First-principles data

- 12R-FeBaO₃: r2SCAN+U formation energy -2.20 eV atom⁻¹
- Pb4Sn2Ta2O13 in Imm2: r2SCAN+rVV10 D_calc 9.14 g/cm³, formation energy ΔE_cp relative to the most competing phases -19 meV per atom, E_coh 5.65 eV atom⁻¹
- HfBePb in Cmcm, (010) surface: r2SCAN+rVV10 surface energy per unit area 0.54 J/m²
- PdAuCd2 in Fm-3m: DFT-PBE formation energy -0.29 eV atom⁻¹